DFT results

Task: estimate the HSE06 result for LuMnSiO5 (C2/c, no. 15).
Answer: computed E_gap 3.63 eV